DFT results

We ran transition-state theory on HSE06-D3(BJ)//r2SCAN+rVV10 on the reaction OH* + FC6H4NH2 → C6H5FN* + H2O on a-HfO₂ with an OH site density of 6.7 sites/nm² (1.19 nm² slab cell, gas phase at 10 Pa) (remark: not checked against measurements; one patch of a glass that a learned potential made) and found that its k_B T² d ln k_des/dT for the gaseous product at 250 °C is 0.79 eV and its log10(k_des/s⁻¹) of the gaseous product at 250 °C is 9.2.
We ran r²SCAN on an unsupported (111) film with a thickness of 0.78 nm, made of ruthenium monoaluminide (RuAl) (space group Pm3̄m, cubic) (9-atomic-layer slab, Al termination on both surfaces, ordered F overlayer adsorbed on the upper one at a coverage of 6.5 atoms/nm², 300 K, current ∥ [101̄]) (remark: not checked against measurements) and found that its ballistic conductance normalised to width is 5.62 G₀/nm, its ballistic Landauer conductance per cross-sectional area G/A is 0.562 ×10¹⁵ S/m², its ballistic conductance per unit area normalised by its bulk value is 0.413, its fraction of bulk conductivity at the same constant scattering time is 0.233 and its G_bal/G_bal,clean along the same crystal direction is 1.13.
When F⁻ attack on the germanium model cluster GeHF₂-GeH₃ with Ge–Ge bond rupture in aqueous solution (3 additional explicit water molecules, 1 M etchant, associative mechanism) is calculated with r2SCAN-D4/SMD//B3LYP-D4 (remark: this method missed its lab check), the ΔG of the reactant complex vs. separated reactants (25 °C) is 33.6 kJ mol⁻¹, the G_rel of the 1st intermediate (adduct, T = 25 °C, referenced to separated reactants) is 4.5 kJ mol⁻¹, the ΔG of TS2 vs. separated reactants (Ge–O formation, 25 °C) is 54.5 kJ mol⁻¹, the relative Gibbs energy of the adduct INT2 (25 °C, separated reactants as zero) is 47.0 kJ mol⁻¹, the Gibbs energy of the third transition state relative to the separated reactants (Ge-Ge breaks, 25 °C) is 113.9 kJ/mol and the Gibbs free energy of intermediate 3 (bond cleaved, new group on the central atom) relative to the separated reactants at 25 °C is 98.8 kJ mol⁻¹.
We ran r2SCAN-D4//PBE0-D3(BJ) on the gas-phase reaction GeH3(OMe) → GeH4 + HCHO (remark: not checked against measurements) and found that its ΔrH(298 K) is 107.6 kJ mol⁻¹.
We ran B2GP-PLYP-D3(BJ)//ωB97X-D3(BJ) on gaseous IrF3(NH2)⁺ (triplet, cation of: amidotrifluoroiridium) (remark: a ground state's spin is unsure) and found that its ΔE_elec(singlet − triplet) is -0.25 eV.
When In(C₂H₃N₃)(H₂O)₅³⁺ (aq) (octahedral, singlet, ligand bound by 1 ring N, protonated at ring N; ligand, in any protonation state: 1,2,3-triazole) is calculated with B3LYP-D4/C-PCM with no outer waters, the bond distance d(O–H) for the H with the most positive atomic charge is 0.974 Å, the zero point energy E_ZP is 486.7 kJ mol⁻¹ and the In coordination number is 6.
When a Ga atom (bonded to 3 N at 1.97 to 2.12 Å and 1 Ga at 2.63 Å; 1.8 Å from the defect's centre; 6.2 Å into the GaN from the interface at the Ga face (0001) of GaN) at an N vacancy (charge -1; 5.9 Å into the GaN from the interface at the N face (000-1) of GaN) in a stack of SiO₂/GaN system (polar GaN orientations) is calculated with HSE06 ΔSCF (remark: atoms' shifts narrowly missed their lab check; one small model of the interface), the Ga 2p core-level shift relative to the same atom in the defect-free structure is -0.77 eV.
When the aqueous equilibrium [YF5(H2O)]²⁻ + F⁻ ⇌ [YF6]³⁻ + H2O is calculated with PBE0-D3(BJ)/SMD//B3LYP-D4 with 12 explicit outer waters (remark: the same calculation in ωB97M-V/SMD missed its lab check; the method's mean absolute error on like measurements is 2.2 log units), the base-10 logarithm of the binding constant K at 25 °C is 0.6.
We ran HSE on the Se-Se pair (Se_Si–Se_Si) in c-elemental silicon (M_tot = 1 μ_B at q = +1, M_tot = 0 μ_B at q = 0) (remark: depends on the cell's size; such barriers missed their lab check, and real ones can be far lower) and found that its Marcus electron-capture barrier, q = +1 is 0.24 eV.
When a two-atom system of uncharged Cu and Ga in free space (lowest-energy state found, classical scattering from the repulsive branch, as a function of c.m. collision energy) is calculated with scalar-relativistic r2SCAN (remark: not checked against measurements), the momentum-transport cross section for collisions at 100 eV is 3.57 Å², the momentum-transport cross section for collisions at 300 eV is 2.27 Å², the momentum-transport cross section for collisions at 1000 eV is 1.22 Å² and the momentum-transport cross section for collisions at 3000 eV is 0.616 Å².
When single Cd atom on freestanding pristine monolayer 1T-PtSe₂ is calculated with rev-vdW-DF2 on r2SCAN+rVV10 geometries (remark: the same calculation in r2SCAN+rVV10 missed its lab check; may not be converged), the depth of the deepest binding site below the free-atom energy (positive if bound) is 0.08 eV and the saddle-point energy for passing through, measured from the free-atom limit is 2.02 eV.
When gaseous Al(C2H5)Cl2 is calculated with PBE0-D3(BJ), the Al-L bond length (L = C donor atom, central Al) is 1.937 Å, the Al-L bond length (L = Cl donor atom, central Al) is 2.091 Å, the IAO atomic charge at the Al centre is 1.06 e and the net Bader charge on the Al center is 2.33 e.
We ran r2SCAN+rVV10 on one W atom on free-standing pristine monolayer 1T-PtSe2 (where it lands) (remark: this method missed its lab check) and found that its out-of-plane distance from the center plane of the sheet is 0.70 Å.
When HCl adsorbed on Rh(111) precovered with 7.0 Cl per nm² (1.01 nm² cell) is calculated with optB88-vdW//rev-vdW-DF2 (remark: the same calculation in rev-vdW-DF2 missed its lab check on clean surfaces; it binds differently on the clean surface), the E_ads − E_ads(clean surface), positive if weaker is 0.06 eV.
We ran r2SCAN with HSE06 band edges on a Cu substitutional on In (Cu_In) in wurtzite indium mononitride (space group P6₃mc, hexagonal) (remark: an unsure finite-size correction; less sure for a partly filled d or f shell; this method missed its lab check) and found that its double donor level (+2/+1) above E_v is 0.34 eV, its double donor level (+2/+1) below E_c is 0.34 eV, its donor level (+1/0) above E_v is 0.62 eV and its donor level (+1/0) below E_c is 0.06 eV.
When a Si substitutional on N (Si_N) in wurtzite aluminium nitride (charge +2, spin 3/2, about C3v symmetry, nucleus: Al with 3 N at 1.84 Å and 1 Si at 2.39 Å, 2.39 Å from the atom with the most spin, mean of 3 alike) is calculated with PBEsol on HSE06 geometries (remark: the isotropic part lacks core polarization), the ²⁷Al isotropic hyperfine coupling constant is 17.5 MHz and the ²⁷Al dipolar hyperfine coupling b (A_∥ = a_iso + 2b) is 6.33 MHz.
We ran r2SCAN+rVV10 on r2SCAN geometries on an excess Cd atom dissolved in fluorosilicate glass (SiOF) at 7% F (in charge state 0, mean value across supercells) (remark: not checked against measurements; the glass is a bond-switching model) and found that its migration energy barrier to a distance of 10 Å, referenced to the lowest site is 1.36 eV.
We ran ωB97M-V//ωB97X-D3(BJ) on the gas-phase ion-pair formation e⁻ + PH2(NHMe) → PH(NHMe)⁺ + H⁻ + e⁻ (remark: not checked against measurements) and found that its 0 K thermochemical threshold energy is 9.34 eV.
When B2 TiRh (space group Pm3̄m, cubic) (r2SCAN lattice parameters and atomic positions) is calculated with PBEsol + Boltzmann transport with a constant mean free path (remark: the same calculation in r2SCAN missed its lab check; the lattice has imaginary phonons at 295 K in one or more functionals), the 295 K ordinary Hall coeff. (low field, − for electrons, + for holes) is -1.05 ×10⁻¹⁰ m³/C.
When the intermediate in the aqueous cleavage of the Si-Si bond of SiHF2-SiH3 (a cluster model of silicon) by HF (3 further explicit waters, etchant at 1 mol/L, associative path; at this point: adduct) is calculated with B3LYP-D4/C-PCM, the length of the Si–Si bond to the leaving group is 2.352 Å.
We ran B3LYP-D4/C-PCM on the first transition state in the aqueous oxidation of the Ge-Ge bond of GeH(GeH3)(OH)-GeH3 (a cluster model of germanium) by H2O2 (3 further explicit waters, etchant at 1 mol/L, multistep oxidation; at this point: Ge-O forms and 2 H transfers) and found that its length of the Ge–Ge bond to the leaving group is 2.433 Å, its imaginary frequency magnitude is 400 cm^-1, its length of the partially formed Ge-O bond is 2.417 Å and its ∠(forming bond, bond to LG) is 84 degrees.
We ran DD-PBE0 on interstitial H in non-crystalline Ga-Zn oxide of metal ratio Ga:Zn = 2:1 (structure 7, 168 atoms per cell, E_F = E_C, μ = ½E(H₂)) (remark: a learned potential made the glass; not checked against measurements) and found that its E_f at the most stable site (q = +1) is 0.18 eV and its E_form at the most stable site (q = -1, hydride only for q = -1) is -0.45 eV.
We ran r²SCAN on C on O's site next to C on Si's site in alpha-quartz SiO2 (space group P3221) (charge 0) (remark: such values missed their lab check) and found that its initial-state O 1s BE shift vs. pristine bulk (one atom at 1.9 Å from the defect center, lower-valued of 2 distinct environments there) is 0.40 eV, its initial-state chemical shift of the oxygen 1s binding energy, referenced to the perfect lattice, for the atom with the higher value of 2 distinct kinds lying 1.9 Å from the centre of the defect is 0.98 eV, its O 1s initial-state CLS (binding-energy scale, perfect-crystal reference) of one atom at a distance of 2.1 Å from the defect centre is 0.85 eV, its O 1s initial-state CLS (binding-energy scale, perfect-crystal reference) of one atom at a distance of 2.7 Å from the defect centre is -0.03 eV, its O 1s initial-state CLS (binding-energy scale, perfect-crystal reference) of one atom at a distance of 3.0 Å from the defect centre is -0.03 eV and its O 1s initial-state CLS (binding-energy scale, perfect-crystal reference) of one atom at a distance of 3.2 Å from the defect centre is -0.23 eV.
We ran r2SCAN+rVV10 on a C atom (in C5H5; bonded to H and 2 C, and to Mo of the surface) of the adsorbed product of the step RuCp2 → Ru(C5H5)* + C5H5* on bare Mo(110) (coverage 0.89 per nm²) (remark: the product may have lower forms) and found that its C-H bond distance is 1.08 Å, its bond length d(C-C) is 1.44 Å, its adsorbate–substrate bond distance d(C–Mo) is 2.25 Å and its height relative to the topmost heavy atom of the surface before adsorption is 2.3 Å.